Computed values

- ruthenium (0001) surface, bare before adsorption, with 5.3 × 10¹⁴ Br atoms/cm² adsorbed, 0.76 nm^2 surface supercell: r2SCAN+rVV10 (remark: from a provisional projection) mean ICOHP per Br–Ru bond for Br adsorbed in an fcc hollow and coordinated to 3 Ru -1.73 eV, mean ICOBI bond order of the Br–Ru bonds of an fcc-site Br adatom bonded to 3 Ru 0.28